- Cu(HSeO3)2 in P21/c: r2SCAN+rVV10 net spin moment 0.0 μB per atom
- CuGdO3 in R-3c: DFT (r2SCAN) net spin moment 0.0 μB per atom
- GdAlO3 perovskite in Pnma: DFT (r2SCAN) net spin moment 0.0 μB per atom
- CuF9Mn2 in P-3m1: r2SCAN+U net spin moment 0.5 μB per atom